Calculated properties

At the hybrid DFT (HSE06) level, a Se substitutional on O in monoclinic hafnium oxide (P21/c) (O site in a shell of 4 Hf, mean radius 2.20 Å, charge states +4 and +3 with net moments of 0 μB and 1 μB respectively, the +3 state being metastable) (remark: it has rearranged away from the named sites; one charge is never the lowest (negative U); the host also self-traps holes; such barriers missed their lab check, and real ones can be far lower) shows a height of the crossing point above the initial-state minimum in the configuration coordinate diagram, hole capture at q = +3 of 0.04 eV and a Marcus barrier for hole capture in charge state +3 of 0.04 eV.